Calculated properties

The reaction Ru(C6H6)(chd·H)* + H2 → RuH(C6H6)* + chd·H2 on amorphous SiO2 with 4.1 OH per nm², carrying the product of O-H* + Ru(C6H6)(chd) → O-Ru(C6H6)(chd·H)* (1.45 nm² supercell) was studied in HSE06-D3(BJ)//r²SCAN+rVV10 (remark: not checked against measurements; one patch of a glass that a learned potential made; the precursor's own reaction is doubtful; the reference surface relaxed to a lower form; the slab has a lower form), where its reaction energy (from the separated reactants to the adsorbed products) equals 0.27 eV, its reaction energy (from the separated reactants to the separated products) equals 0.82 eV and its desorption energy of the gaseous product equals 0.56 eV. Within rev-vdW-DF2//r²SCAN+rVV10, the reaction O-H* + Ru(tmm)(CO)3 → O-Ru(CO)3(tmm·H)* (Ru(tmm)(CO)3 = tricarbonyl(trimethylenemethane)ruthenium) at a full inhibitor layer of trimethoxy(propyl)silane (bound by Si(nPr)(OMe)3 + H* → SiC5H13O2* + CH4O; 1.6 per nm²) on OH-terminated amorphous Ta$_2$O$_5$ (4.7 OH nm⁻²) (1.27 nm² supercell) (remark: not checked against measurements; one patch of a glass that a learned potential made; the slab has a lower form) is found to have a reaction energy (from the separated reactants to the adsorbed products) of -0.39 eV.